DFT results

* quartz-type germania, fluorine replacing oxygen, total magnetic moment 0 μB for q = +1 and 1 μB for q = 0: DFT-r2SCAN (remark: one charge is never the lowest (negative U); one vibration describes it poorly; from an extrapolated curve; such barriers missed their lab check, and real ones can be far lower) classical electron-capture energy barrier from the crossing of the configuration-coordinate curves, initial charge +1 0.26 eV, Marcus barrier for conduction-band electron capture by the +1 charge state 0.26 eV, nonradiative hole capture barrier in the Marcus approximation, charge state 0 before capture 0.40 eV
* InGaZnO4 (IGZO) (P2/m), nitrogen-lithium pair (N_O–Li_Zn), ordered cation arrangement, at the O site with 2 Ga and 2 Zn nearest neighbours, mean distance 2.03 Å, net magnetization 0 μB in charge state 0 and 1 μB in charge state -1, metastable structure in charge state 0: DD-r2SCAN (remark: one charge is never the lowest (negative U); a lower electronic state was found; such barriers missed their lab check, and real ones can be far lower) classical electron-capture energy barrier from the crossing of the configuration-coordinate curves, initial charge 0 1.60 eV, Marcus barrier for conduction-band electron capture by the 0 charge state 2.28 eV, classical thermal barrier for hole capture from the 1D configuration-coordinate model, starting charge state -1 0.01 eV, nonradiative hole capture barrier in the Marcus approximation, charge state -1 before capture 0.01 eV
* cubic Y2O3 (Ia-3), Mn on Y's site, on the Y site with 6 O neighbours at a mean 2.28 Å, net spin 3 μB at charge +1 and 4 μB at charge 0: HISS (remark: from an extrapolated curve; such barriers missed their lab check, and real ones can be far lower) classical electron-capture energy barrier from the crossing of the configuration-coordinate curves, initial charge +1 1.12 eV
* diamond cubic silicon (Fd-3m), silicon-antimony pair (Si_i–Sb_Si), μ_tot(q = +1) = 0 μB, μ_tot(q = 0) = 1 μB, q = +1 in a metastable atomic configuration: DFT-r2SCAN (remark: it has rearranged away from the named sites; one charge would lose its carrier to a band; such barriers missed their lab check, and real ones can be far lower) classical thermal barrier for hole capture from the 1D configuration-coordinate model, starting charge state 0 0.04 eV, nonradiative hole capture barrier in the Marcus approximation, charge state 0 before capture 0.04 eV
* baddeleyite (zirconium dioxide), platinum replacing zirconium, μ_tot(q = -3) = 1 μB, μ_tot(q = -4) = 0 μB, q = -3 in a metastable atomic configuration: DFT-r2SCAN (remark: it has rearranged away from the named sites; one charge is never the lowest (negative U); the host also self-traps holes; such barriers missed their lab check, and real ones can be far lower) classical thermal barrier for hole capture from the 1D configuration-coordinate model, starting charge state -4 1.41 eV, nonradiative hole capture barrier in the Marcus approximation, charge state -4 before capture 0.49 eV
* wurtzite gallium(III) nitride (P6_3mc), scandium-fluorine pair (Sc_Ga–F_N), total magnetic moment 0 μB for q = +2 and 1 μB for q = +1: DFT-r2SCAN (remark: one charge is never the lowest (negative U); one vibration describes it poorly; from an extrapolated curve; such barriers missed their lab check, and real ones can be far lower) classical electron-capture energy barrier from the crossing of the configuration-coordinate curves, initial charge +2 0.23 eV, Marcus barrier for conduction-band electron capture by the +2 charge state 0.22 eV, nonradiative hole capture barrier in the Marcus approximation, charge state +1 before capture 0.13 eV
* tetragonal rutile stannic oxide, carbon replacing oxygen, μ_tot(q = +4) = 0 μB, μ_tot(q = +3) = 1 μB, q = +3 in a metastable atomic configuration: DFT-HSE06 (remark: it has rearranged away from the named sites; one charge is never the lowest (negative U); the same atoms are lower as another defect; an unsure charge correction; such barriers missed their lab check, and real ones can be far lower) classical thermal barrier for hole capture from the 1D configuration-coordinate model, starting charge state +3 0.45 eV
* hexagonal lanthana (P-3m1), cobalt replacing lanthanum, total magnetic moment 6 μB for q = +2 and 5 μB for q = +1: DFT-HSE06 (remark: the same atoms are lower as another defect; the spin is unsure; the host also self-traps holes; from an extrapolated curve; such barriers missed their lab check, and real ones can be far lower) classical thermal barrier for hole capture from the 1D configuration-coordinate model, starting charge state +1 0.04 eV, nonradiative hole capture barrier in the Marcus approximation, charge state +1 before capture 0.05 eV
* zinc-blende Si0.5Ge0.5, hydrogen-gallium pair (H_i–Ga_Si), atomically ordered alloy, net magnetization 1 μB/cell (q = -1), 0 μB/cell (q = -2), metastable structure at q = -1: HISS (remark: one charge is never the lowest (negative U); the pair isn't bound at some charges; such barriers missed their lab check, and real ones can be far lower) classical electron-capture energy barrier from the crossing of the configuration-coordinate curves, initial charge -1 0.13 eV, Marcus barrier for conduction-band electron capture by the -1 charge state 0.31 eV
* bixbyite indium(III) oxide, interstitial nitrogen, total magnetic moment 1 μB for q = +2 and 2 μB for q = +1: DD-r2SCAN (remark: one vibration describes it poorly; from an extrapolated curve; such barriers missed their lab check, and real ones can be far lower) classical electron-capture energy barrier from the crossing of the configuration-coordinate curves, initial charge +2 2.06 eV, Marcus barrier for conduction-band electron capture by the +2 charge state 0.33 eV
* zinc-blende GaP (F-43m), Rh on Ga's site, net spin 1 μB at charge +1 and 0 μB at charge 0: HISS (remark: the spin is unsure; a lower electronic state was found; the carrier changes its orbital on the way; such barriers missed their lab check, and real ones can be far lower) classical thermal barrier for hole capture from the 1D configuration-coordinate model, starting charge state 0 0.09 eV, nonradiative hole capture barrier in the Marcus approximation, charge state 0 before capture 0.07 eV
* ordered Hf0.5Zr0.5O2 (Pc), interstitial nitrogen, total magnetic moment 0 μB for q = +1 and 1 μB for q = 0: DFT-r2SCAN (remark: one vibration describes it poorly; the host also self-traps holes; such barriers missed their lab check, and real ones can be far lower) classical thermal barrier for hole capture from the 1D configuration-coordinate model, starting charge state 0 0.00 eV